| compound | space group | system | functional | lowest zone-center optical phonon frequency (negative if imaginary) [cm^-1] | direction-averaged optical dielectric constant | directionally averaged long-wavelength refractive index | birefringence Δn (ne − no) |
|---|---|---|---|---|---|---|---|
| UCdO4 | #166 | +4.5% (0001) biaxial strain, out-of-plane dimension fixed | r²SCAN | 67.47 | 6.316 | 2.513 | -0.285 |